Computed values

With rev-vdW-DF2//r2SCAN+rVV10, we obtain for the reaction HfI4 → HfI3* + I* at a full inhibitor layer of 3-hexyne (bound by hexyne → C6H9* + ½ H2; 3.2 per nm²), less one molecule per cell, on pristine Ru(0001) (1.57 nm² surface unit cell) (remark: not checked against measurements; other bonds change too; the inhibitors move aside, over an unknown barrier) a reaction energy from the separated reactants to the adsorbed products of -1.49 eV.

With r2SCAN+rVV10//rev-vdW-DF2, we obtain for the reaction IrCp(CO)* → Ir(CO)* + (Cp)* on Si-terminated IrSi(011) (axes b < a < c) (remark: this method puts whole depositions too far uphill) a reaction energy relative to isolated adsorbed species, without coadsorbate interactions of -0.15 eV.

With RPBE//rev-vdW-DF2, we obtain for H2O(a) → OH(a) + H(a) on the Si-terminated (110) face of Mo3Si (remark: not checked against measurements) a reaction energy relative to isolated adsorbed species, without coadsorbate interactions of -0.26 eV.

With rev-vdW-DF2//r2SCAN+rVV10, we obtain for the reaction HfCp2Cl2 → Hf(C5H5)2Cl* + Cl* (HfCp2Cl2 = dichlorobis(cyclopentadienyl)hafnium) at a full inhibitor layer of acetylacetone (enol) (bound by Hacac → C5H7O2* + ½ H2; 2.7 per nm²) on pristine W(110) (1.48 nm² surface unit cell) (remark: not checked against measurements; a product has no bond to the surface, and might desorb; other bonds change too; the inhibitors move aside, over an unknown barrier) a reaction energy from the separated reactants to the adsorbed products of 0.18 eV.